Task: estimate the transition-state theory on HSE06-D3(BJ)//r²SCAN+rVV10 result for the reaction O-H* + InMe3 → O-InMe2* + CH4 (InMe3 = trimethylindium) at a full inhibitor layer of (dimethylamino)trimethylsilane (bound by SiMe3(NMe2) + H* → SiC3H9* + C2H7N; 2.5 per nm²), less one molecule per cell, on amorphous HfO2 with 6.7 OH per 100 Å² of surface (A = 1.19 nm², P = 10 Pa) (remark: not checked against measurements; one patch of a glass that a learned potential made; with estimated vibrations).
Answer: log10 of the net rate per site in s⁻¹, ignoring competing reactions (150 °C) 1.6, log10 of the net rate per site in s⁻¹, ignoring competing reactions (250 °C) 1.2 and log10 of the net rate per site in s⁻¹, ignoring competing reactions (350 °C) 0.6